{"compound": "orthorhombic Mn3Co", "space_group": "Immm", "system": "(112) facet, outermost layer Mn3Co, subsurface Mn3Co", "method": "r²SCAN", "shift of the outer Mn atoms toward the vacuum, relative to the slab midplane [Å]": 0.02, "shift of the outer Co atoms toward the vacuum, relative to the slab midplane [Å]": -0.13}
{"compound": "monoclinic Ba8PtAu2", "space_group": "C2/m", "system": "(001) facet, outermost layer Au, subsurface 4 Ba", "method": "r²SCAN", "shift of the outer Au atoms toward the vacuum, relative to the slab midplane [Å]": -2.06}
{"compound": "hexagonal Zr5Ga3", "space_group": "P63/mcm", "system": "(0001) facet, outermost layer half a plane of Zr, subsurface Zr3Ga3", "method": "r²SCAN", "shift of the outer Zr atoms toward the vacuum, relative to the slab midplane [Å]": -0.10}
{"compound": "monoclinic SrVO2(PO4)", "space_group": "P21/c", "system": "(010) facet, outermost layer O, subsurface Sr, O and O", "method": "r²SCAN", "shift of the outer O atoms toward the vacuum, relative to the slab midplane [Å]": -0.18}
{"compound": "cubic barium yttrium oxide", "space_group": "Fd-3m", "system": "(111) facet, outermost layer half a plane of Y, subsurface Ba", "method": "r²SCAN", "shift of the outer Y atoms toward the vacuum, relative to the slab midplane [Å]": -0.30}
{"compound": "SmCoGa5", "space_group": "P4/mmm", "system": "(101) surface, ending in half a plane of Sm over Ga", "method": "r²SCAN", "shift of the outer Sm atoms toward the vacuum, relative to the slab midplane [Å]": -0.03}
{"compound": "cubic Zn4B6O12S", "space_group": "I-43m", "system": "(100) facet, outermost layer half a plane of B, subsurface 2 Zn", "method": "r²SCAN", "shift of the outer B atoms toward the vacuum, relative to the slab midplane [Å]": 0.35}
{"compound": "Pt7Zn12", "space_group": "Pbam", "system": "(010) surface, ending in PtZn over Zn", "method": "r²SCAN", "shift of the outer Zn atoms toward the vacuum, relative to the slab midplane [Å]": 0.03, "shift of the outer Pt atoms toward the vacuum, relative to the slab midplane [Å]": -0.18}
{"compound": "tetragonal La4AsSe3", "space_group": "I4/mmm", "system": "(101) facet, outermost layer half a plane of LaSe, subsurface LaSe and LaAs", "method": "r2SCAN+rVV10", "shift of the outer Se atoms toward the vacuum, relative to the slab midplane [Å]": 0.08, "shift of the outer La atoms toward the vacuum, relative to the slab midplane [Å]": -0.24}
{"compound": "BaLaZn2Ge2", "space_group": "P-3m1", "system": "(0001) surface, ending in half a plane of Ba over ZnGe", "method": "r²SCAN", "shift of the outer Ba atoms toward the vacuum, relative to the slab midplane [Å]": -0.33}
{"compound": "cubic MgTaCoIr", "space_group": "F-43m", "system": "(110) facet, outermost layer MgTaCoIr, subsurface MgTaCoIr", "method": "r²SCAN", "shift of the outer Mg atoms toward the vacuum, relative to the slab midplane [Å]": 0.36, "shift of the outer Ta atoms toward the vacuum, relative to the slab midplane [Å]": -0.13, "shift of the outer Ir atoms toward the vacuum, relative to the slab midplane [Å]": -0.13, "shift of the outer Co atoms toward the vacuum, relative to the slab midplane [Å]": -0.15}
{"compound": "hexagonal beryllium", "space_group": "P63/mmc", "system": "(0001) facet, outermost layer Be, subsurface Be", "method": "r²SCAN", "shift of the outer Be atoms toward the vacuum, relative to the slab midplane [Å]": 0.08}
{"compound": "orthorhombic Ti3VC3", "space_group": "Cmcm", "system": "(010) facet, outermost layer Ti, subsurface Ti2C3", "method": "r²SCAN", "shift of the outer Ti atoms toward the vacuum, relative to the slab midplane [Å]": -0.04}
{"compound": "triclinic C20H28CoNa2O26", "space_group": "P-1", "system": "(111) facet, outermost layer HO3, subsurface CH5O", "method": "r2SCAN+U+rVV10", "shift of the outer H atoms toward the vacuum, relative to the slab midplane [Å]": -0.10}
{"compound": "Pd2AuBi", "space_group": "Fm-3m", "system": "(110) surface, ending in Pd2AuBi over Pd2AuBi", "method": "r²SCAN", "shift of the outer Pd atoms toward the vacuum, relative to the slab midplane [Å]": -0.20, "shift of the outer Au atoms toward the vacuum, relative to the slab midplane [Å]": -0.03, "shift of the outer Bi atoms toward the vacuum, relative to the slab midplane [Å]": 0.18}
{"compound": "K3GaTe3", "space_group": "P21/c", "system": "(011) surface, ending in Te over K and Ga", "method": "r2SCAN+rVV10", "shift of the outer Te atoms toward the vacuum, relative to the slab midplane [Å]": 0.12}